Computed values

BaAuSi in P213 by r²SCAN -> D_calc 7.57 g/cm³, energy above the convex hull of competing phases 13 meV atom⁻¹, cohesive energy (E_coh) 4.07 eV/atom, density of states at the Fermi level 0.34 per eV per atom
BaY2IrPt in Pmmn, #59 by r2SCAN+rVV10 -> D_calc 8.14 g/cm³, cohesive energy (E_coh) 5.72 eV/atom
Rb2TeF6 in Fm-3m, #225 by r2SCAN+rVV10 -> D_calc 4.12 g/cm³, energy above the convex hull of competing phases 89 meV atom⁻¹, cohesive energy (E_coh) 3.65 eV/atom
chalcopyrite copper gallium disulfide by r²SCAN -> D_calc 4.41 g/cm³, energy above the convex hull of competing phases -79 meV atom⁻¹, cohesive energy (E_coh) 3.87 eV/atom; vs experiment: density = 4.2 g/cm³ (gallite)
Ca3AsCl3 in Pm-3m by r2SCAN+rVV10 -> D_calc 2.68 g/cm³, energy above the convex hull of competing phases -26 meV atom⁻¹, cohesive energy (E_coh) 4.31 eV/atom
TlBiO2 in C2/c, #15 by r2SCAN+rVV10 -> D_calc 9.05 g/cm³, cohesive energy (E_coh) 3.73 eV/atom
Rb2ZrBr6 in Fm-3m, #225 by r2SCAN+rVV10 -> D_calc 4.14 g/cm³, energy above the convex hull of competing phases -78 meV atom⁻¹, cohesive energy (E_coh) 3.70 eV/atom
BaSr2TiO5 in P4/mmm, #123 by GGA-PBEsol -> D_calc 5.39 g/cm³
TaSiSe in P4/nmm, #129 by r²SCAN -> D_calc 8.37 g/cm³, cohesive energy (E_coh) 5.68 eV/atom, density of states at the Fermi level 0.354 per eV per atom
Ba2Zn(BO3)2 in R-3m, #166 by r²SCAN -> D_calc 5.53 g/cm³, energy above the convex hull of competing phases 22 meV atom⁻¹, cohesive energy (E_coh) 5.90 eV/atom
Re2B in I4/mcm, #140 by GGA-PBE -> D_calc 18.17 g/cm³, energy above the convex hull of competing phases 81 meV atom⁻¹, cohesive energy (E_coh) 7.48 eV/atom, density of states at the Fermi level 0.42 per eV per atom
CaPd6Pb in P4/mmm by r²SCAN -> D_calc 10.82 g/cm³, energy above the convex hull of competing phases 28 meV atom⁻¹, cohesive energy (E_coh) 4.10 eV/atom, density of states at the Fermi level 0.44 per eV per atom